Computed values

HSE06 gives tetragonal HfTiN (P4/nmm, #129) (lattice parameters set to HfCrN values) (remark: doubtful) a shear modulus (Hill average) of 150.1 GPa, a Young's modulus (Hill average) of 394.1 GPa, an elastic constant C33 of 490.8 GPa, a Poisson's ratio (Hill average) of 0.313, a longitudinal speed of sound in a polycrystal of 6.972 km/s and a transverse speed of sound in a polycrystal of 3.639 km/s.